Calculated properties

Q: What does r2SCAN+rVV10 give for Cs2ZnSe2 in Ibam?
A: The electric field gradient Vzz at Cs is -4.82 ×10²¹ V/m², the Cs quadrupolar asymmetry parameter ηQ is 0.61, the abs(CQ) for Cs is 0.400 MHz, the highest NQR transition frequency for Cs is 0.082 MHz, the electric field gradient Vzz at Zn is -1.41 ×10²¹ V/m² and the Zn quadrupolar asymmetry parameter ηQ is 0.56.